Simulation summary

We ran RPBE//rev-vdW-DF2 on the reaction RhCl(CO)2* + Al* → Rh(CO)2* + AlCl* on Rh(111) (remark: this method puts whole depositions too far uphill) and found that its ΔE_rxn (species adsorbed separately) is -1.11 eV.

When an In atom (neighbours O at 2.11, 2.15, 2.18, 2.21, 2.21 and 2.24 Å; nearest metal Ga at 2.94 Å; 4.65 Å from the defect) at an O vacancy (charge +1; the missing O was bonded to 2 Ga and 3 Zn; nearest metals Ga at 1.6 Å, Zn at 2.3 Å, Zn at 2.4 Å, Ga at 2.4 Å and Zn at 2.4 Å) in low-density a-InGaZnO4 model with ρ = 5.53 g·cm⁻³ is calculated with r2SCAN (remark: not checked against measurements; a learned potential made the glass; this method's Ga and In couplings were 30 to 70% too small in two measured radicals; the isotropic part lacks core polarization; this form is never the stable one in HSE06), the isotropic part of the ¹¹⁵In hyperfine tensor is 96.2 MHz, the ¹¹⁵In hyperfine interaction along the principal axis of weakest coupling is 94.2 MHz, the ¹¹⁵In hyperfine coupling tensor principal component (intermediate in magnitude) is 94.6 MHz and the principal ¹¹⁵In hyperfine coupling constant of greatest magnitude is 99.9 MHz.

We ran PBEsol on Lu,Ta-codoped polar orthorhombic ZrO2 (Pca2₁) with 3.12% Lu and 3.12% Ta on the cation sites (no applied stress, Zr30LuTaO64 quasirandom supercell (one configuration), homogeneous reversal via polar-spacer layer interchange) (remark: not checked against measurements) and found that its ΔE between final and initial polarization states, E_final − E_initial, with dopants kept on their original sites is -0.1 meV per formula unit and its half of the polarisation reversal 2P_s along the c-axis is 54.3 μC/cm².

When the aqueous cleavage of the Hf-O bond of Hf(OH)3-OZr(OH)3 (a cluster model of doped or mixed HfO2) by HF (3 further explicit waters, etchant at 1 mol/L, a path on which the metal first binds the new group) is calculated with LC-ωPBE-D3(BJ)/SMD//B3LYP-D4 (remark: this method missed its lab check; includes the metal's uptake of water; the metal may hold too few waters; forms with a further bridge, which can be much lower, were left out), the G(reactant complex) − G(separated reactants) at 25 °C is -78.1 kJ mol⁻¹, the first transition-state free energy referenced to the reactants at infinite separation (hafnium–fluorine bond formation, 25 °C) is -58.4 kJ mol⁻¹, the intermediate free energy referenced to the free reactants (bond not yet broken, entering group other than water bonded to the metal, 25 °C) is -135.6 kJ mol⁻¹, the Gibbs free energy of TS2 (Hf–O bond cleavage) relative to the separated reactants at 25 °C is -61.3 kJ mol⁻¹ and the Gibbs free energy of the product complex relative to the separated reactants at 25 °C is -89.2 kJ mol⁻¹.

We ran PBEsol+SOC + Landauer transport on 7 atomic planes of Ta-terminated cubic (rock-salt) TaN(111) sandwiched between two fcc Ir(111) electrodes (bottom-up layer order, 4:3:4 surface meshes in the common cell, largest strain 0.7%, in-plane misorientation of close-packed rows 30° between layers 1 and 2 and 30° between layers 2 and 3, twinned electrodes) (remark: the same calculation in r2SCAN missed its lab check on sharp joins of pure metals; an idealized interface) and found that its area-specific resistance is 1.26 fΩ m², its mean electron reflection probability is 69.8 % and its G/A (Landauer) is 0.5520 ×10¹⁵ S/m².

We ran optB88-vdW//rev-vdW-DF2 on the C–H activation step C5H6(a) → C5H5(a) + H(a) on molybdenum (321) (remark: not checked against measurements) and found that its ΔE_rxn (species adsorbed separately) is -1.09 eV.

When Zr2CS MAX phase in P63/mmc, #194 (geometry optimized at the r²SCAN level) is calculated with PBEsol, the ρ₀λ product along a (constant mean free path approximation) is 25.2 ×10⁻¹⁶ Ω m², the ρλ along the c axis at constant λ is 46.7 ×10⁻¹⁶ Ω m² and the resistivity scaling figure of merit ρλ (constant-λ approximation, from orientation-averaged σ) is 29.7 ×10⁻¹⁶ Ω m².

We ran DD-RSH-CAM on an aluminum substitutional on molybdenum (AlMo) in 2H-MoTe2 (remark: this charge state isn't settled) and found that its nearest-neighbour Al–Te distance, charge state +1 is 2.65 Å, its Al displacement from the ideal lattice site, charge state +1 is 0.95 Å, its nearest-neighbour Al–Te distance, charge state 0 is 2.68 Å, its Al displacement from the ideal lattice site, charge state 0 is 0.36 Å, its nearest-neighbour Al–Te distance, charge state -1 is 2.74 Å and its Al displacement from the ideal lattice site, charge state -1 is 0.07 Å.

We ran r²SCAN+rVV10 on baddeleyite-type TiO2 with 2 Zr for Ti in 8 formula units (SG P1, 1 SQS cell, unstressed) (remark: not checked against measurements; the baddeleyite-type cell's phonons weren't tested) and found that its smallest unit-cell parameter is 4.879 Å, its intermediate lattice parameter is 4.960 Å, its largest lattice constant is 5.101 Å, its V_cell/Z is 30.45 Å^3 and its maximum displacement from an ideal lattice site is 0.12 Å.

When the gas-phase reaction WF4 + NH3 → WF3(NH2) + HF is calculated with PBE0-D3(BJ) (remark: not checked against measurements), the ΔrH(298 K) is 39.1 kJ mol⁻¹ and the reaction entropy ΔS_r (298 K, 1 bar) is 1 J/(mol K).

When an O atom (bonded to 2 Ga and 1 Zn at 1.84 to 1.94 Å) in amorphous In-Ga-Zn-O (In:Ga:Zn = 1:3:2) (melt-quench model no. 2, without defects) is calculated with r²SCAN with semicore states (remark: such values missed their lab check; a learned potential made the glass), the NQCC C_Q for ¹⁷O is 4.52 MHz.

When wurtzite AlN with Mg on 16.7% of the cation sites and Ti on 16.7% of the cation sites ((0001) film at -3% biaxial strain, one quasi-random Al32Mg8Ti8N48 cell, single domain) is calculated with r²SCAN+rVV10, the clamped-ion e33 is -0.73 C/m², the e33^int is 1.82 C/m² and the clamped-ion elastic stiffness constant c33 is 457 GPa.